r²SCAN gives Al₂Co₅V (No. 166) (remark: doubtful) a magnetic moment per atom of 0.86 μB/atom.